Computed values

| Formula | Symmetry | System | Functional | Remark | Result |
|---|---|---|---|---|---|
| ZnInAlSe4 | I-4 | hole carriers | r2SCAN+SOC | - | Seebeck coefficient at 600 K (doping 1e+18 per cm³) 671 μV/K; Seebeck coefficient at 600 K (doping 1e+19 per cm³) 475 μV/K; Seebeck coefficient at 600 K (doping 1e+20 per cm³) 294 μV/K; Seebeck coefficient at 600 K (doping 1e+21 per cm³) 145 μV/K |
| BaZnTe2O7 | Ama2 | electrons in the conduction band | r2SCAN+SOC | - | Seebeck coefficient at 600 K (doping 1e+18 per cm³) -664 μV/K; Seebeck coefficient at 600 K (doping 1e+19 per cm³) -465 μV/K; Seebeck coefficient at 600 K (doping 1e+20 per cm³) -266 μV/K; Seebeck coefficient at 600 K (doping 1e+21 per cm³) -69 μV/K |
| TbRhSi3 | I4mm | electrons | r2SCAN+SOC | The undoped crystal's own electrons and holes change the coefficient by 10 μV/K or more up to 10²¹ per cm³ at 300 K, up to 10²¹ at 600 K and up to 10²¹ at 900 K, and the second set's often at heavier doping and lower temperature too. Those values, of which some even have their sign reversed, hang on the overlap, and on giving electrons and holes the same relaxation time. In the DFT code and without spin-orbit coupling, HSE06 gives these bands no gap | Seebeck coefficient at 600 K (doping 1e+18 per cm³) 5 μV/K; Seebeck coefficient at 600 K (doping 1e+19 per cm³) 5 μV/K; Seebeck coefficient at 600 K (doping 1e+20 per cm³) 5 μV/K; Seebeck coefficient at 600 K (doping 1e+21 per cm³) 4 μV/K |
| NaVO2F2 | P21 | hole carriers | r2SCAN+SOC | - | Seebeck coefficient at 600 K (doping 1e+18 per cm³) 799 μV/K; Seebeck coefficient at 600 K (doping 1e+19 per cm³) 600 μV/K; Seebeck coefficient at 600 K (doping 1e+20 per cm³) 402 μV/K; Seebeck coefficient at 600 K (doping 1e+21 per cm³) 199 μV/K |
| Cs3CdH5 | I4/mcm | hole carriers | HSE06+SOC | - | Seebeck coefficient at 600 K (doping 1e+18 per cm³) 563 μV/K; Seebeck coefficient at 600 K (doping 1e+19 per cm³) 366 μV/K; Seebeck coefficient at 600 K (doping 1e+20 per cm³) 182 μV/K; Seebeck coefficient at 600 K (doping 1e+21 per cm³) 58 μV/K |
| HfS2 | P21/m | holes | HSE06+SOC | - | Seebeck coefficient at 600 K (doping 1e+18 per cm³) 637 μV/K; Seebeck coefficient at 600 K (doping 1e+19 per cm³) 440 μV/K; Seebeck coefficient at 600 K (doping 1e+20 per cm³) 254 μV/K; Seebeck coefficient at 600 K (doping 1e+21 per cm³) 121 μV/K |
| Cd(H2PO3)2·H2O | P-1 | holes | r2SCAN+SOC | - | Seebeck coefficient at 600 K (doping 1e+18 per cm³) 785 μV/K; Seebeck coefficient at 600 K (doping 1e+19 per cm³) 586 μV/K; Seebeck coefficient at 600 K (doping 1e+20 per cm³) 389 μV/K; Seebeck coefficient at 600 K (doping 1e+21 per cm³) 196 μV/K |
| Sr6Cu(CN2)2N3 | P21/c | electrons in the conduction band | r2SCAN+SOC | - | Seebeck coefficient at 600 K (doping 1e+18 per cm³) -642 μV/K; Seebeck coefficient at 600 K (doping 1e+19 per cm³) -445 μV/K; Seebeck coefficient at 600 K (doping 1e+20 per cm³) -254 μV/K; Seebeck coefficient at 600 K (doping 1e+21 per cm³) -92 μV/K |
| LaCoC2 | Cc | hole carriers | HSE06+SOC | - | Seebeck coefficient at 600 K (doping 1e+18 per cm³) -40 μV/K; Seebeck coefficient at 600 K (doping 1e+19 per cm³) 101 μV/K; Seebeck coefficient at 600 K (doping 1e+20 per cm³) 280 μV/K; Seebeck coefficient at 600 K (doping 1e+21 per cm³) 105 μV/K |
| InSnSe3 | P-1 | electrons | HSE06+SOC | - | Seebeck coefficient at 600 K (doping 1e+18 per cm³) 4 μV/K; Seebeck coefficient at 600 K (doping 1e+19 per cm³) 4 μV/K; Seebeck coefficient at 600 K (doping 1e+20 per cm³) 4 μV/K; Seebeck coefficient at 600 K (doping 1e+21 per cm³) -4 μV/K |
| Rb2LiVO4 | Cmc21 | holes | r2SCAN+SOC | The holes are so heavy that they may hop rather than move in bands, which the calculation assumes | Seebeck coefficient at 600 K (doping 1e+18 per cm³) 805 μV/K; Seebeck coefficient at 600 K (doping 1e+19 per cm³) 607 μV/K; Seebeck coefficient at 600 K (doping 1e+20 per cm³) 408 μV/K; Seebeck coefficient at 600 K (doping 1e+21 per cm³) 211 μV/K |
| InMo3Se3 | P63/m | hole carriers | HSE06+SOC | - | Seebeck coefficient at 600 K (doping 1e+18 per cm³) 2 μV/K; Seebeck coefficient at 600 K (doping 1e+19 per cm³) 3 μV/K; Seebeck coefficient at 600 K (doping 1e+20 per cm³) 4 μV/K |
| BiVO4 | Pbcn | electrons | HSE06+SOC | - | Seebeck coefficient at 600 K (doping 1e+18 per cm³) -791 μV/K; Seebeck coefficient at 600 K (doping 1e+19 per cm³) -593 μV/K; Seebeck coefficient at 600 K (doping 1e+20 per cm³) -395 μV/K; Seebeck coefficient at 600 K (doping 1e+21 per cm³) -202 μV/K |
| BaBPO5 | P3221 | holes | HSE06+SOC | - | Seebeck coefficient at 600 K (doping 1e+18 per cm³) 695 μV/K; Seebeck coefficient at 600 K (doping 1e+19 per cm³) 497 μV/K; Seebeck coefficient at 600 K (doping 1e+20 per cm³) 300 μV/K; Seebeck coefficient at 600 K (doping 1e+21 per cm³) 108 μV/K |
| Zn2Mo3O8 | P63mc | electrons | HSE06+SOC | The electrons are so heavy that they may hop rather than move in bands, which the calculation assumes | Seebeck coefficient at 600 K (doping 1e+18 per cm³) -826 μV/K; Seebeck coefficient at 600 K (doping 1e+19 per cm³) -627 μV/K; Seebeck coefficient at 600 K (doping 1e+20 per cm³) -428 μV/K; Seebeck coefficient at 600 K (doping 1e+21 per cm³) -227 μV/K |
| γ-Ca3(PO4)2 | - | hole carriers | r2SCAN+SOC | - | Seebeck coefficient at 600 K (doping 1e+18 per cm³) 820 μV/K; Seebeck coefficient at 600 K (doping 1e+19 per cm³) 622 μV/K; Seebeck coefficient at 600 K (doping 1e+20 per cm³) 424 μV/K; Seebeck coefficient at 600 K (doping 1e+21 per cm³) 229 μV/K |
| NdTeCl | P4/nmm | electrons in the conduction band | HSE06 | - | Seebeck coefficient at 600 K (doping 1e+18 per cm³) -462 μV/K; Seebeck coefficient at 600 K (doping 1e+19 per cm³) -267 μV/K; Seebeck coefficient at 600 K (doping 1e+20 per cm³) -102 μV/K |
| Sr3SbN | P63/mmc | hole carriers | HSE06+SOC | - | Seebeck coefficient at 600 K (doping 1e+18 per cm³) 429 μV/K; Seebeck coefficient at 600 K (doping 1e+19 per cm³) 240 μV/K; Seebeck coefficient at 600 K (doping 1e+20 per cm³) 105 μV/K |
| wurtzite-derived BeSiN2 | - | hole carriers | r2SCAN+SOC | - | Seebeck coefficient at 600 K (doping 1e+18 per cm³) 752 μV/K; Seebeck coefficient at 600 K (doping 1e+19 per cm³) 554 μV/K; Seebeck coefficient at 600 K (doping 1e+20 per cm³) 358 μV/K; Seebeck coefficient at 600 K (doping 1e+21 per cm³) 177 μV/K |
| AgGaP2S6 | C2 | electrons in the conduction band | HSE06+SOC | - | Seebeck coefficient at 600 K (doping 1e+18 per cm³) -468 μV/K; Seebeck coefficient at 600 K (doping 1e+19 per cm³) -274 μV/K; Seebeck coefficient at 600 K (doping 1e+20 per cm³) -118 μV/K; Seebeck coefficient at 600 K (doping 1e+21 per cm³) -72 μV/K |
| ilmenite-type ZnTiO3 | R-3 | electrons | HSE06+SOC | - | Seebeck coefficient at 600 K (doping 1e+18 per cm³) -844 μV/K; Seebeck coefficient at 600 K (doping 1e+19 per cm³) -646 μV/K; Seebeck coefficient at 600 K (doping 1e+20 per cm³) -447 μV/K; Seebeck coefficient at 600 K (doping 1e+21 per cm³) -247 μV/K |
| Ba2PdH4 | Pnma | hole carriers | r2SCAN+SOC | - | Seebeck coefficient at 600 K (doping 1e+18 per cm³) 738 μV/K; Seebeck coefficient at 600 K (doping 1e+19 per cm³) 540 μV/K; Seebeck coefficient at 600 K (doping 1e+20 per cm³) 343 μV/K; Seebeck coefficient at 600 K (doping 1e+21 per cm³) 156 μV/K |
| TbBi | Fm-3m | holes | r2SCAN+SOC | The undoped crystal's own electrons and holes change the coefficient by 10 μV/K or more up to 10²¹ per cm³ at 300 K, up to 10²¹ at 600 K and up to 10²¹ at 900 K, and the second set's often at heavier doping and lower temperature too. Those values, of which some even have their sign reversed, hang on the overlap, and on giving electrons and holes the same relaxation time. r2SCAN can close a real gap. In the DFT code and without spin-orbit coupling, HSE06 gives these bands no gap | Seebeck coefficient at 600 K (doping 1e+18 per cm³) -13 μV/K; Seebeck coefficient at 600 K (doping 1e+19 per cm³) -13 μV/K; Seebeck coefficient at 600 K (doping 1e+20 per cm³) -12 μV/K; Seebeck coefficient at 600 K (doping 1e+21 per cm³) 1 μV/K |
| C16H20FeN14S2 | P-1 | electrons in the conduction band | r2SCAN+SOC | The electrons are so heavy that they may hop rather than move in bands, which the calculation assumes | Seebeck coefficient at 600 K (doping 1e+18 per cm³) -761 μV/K; Seebeck coefficient at 600 K (doping 1e+19 per cm³) -563 μV/K; Seebeck coefficient at 600 K (doping 1e+20 per cm³) -364 μV/K; Seebeck coefficient at 600 K (doping 1e+21 per cm³) -162 μV/K |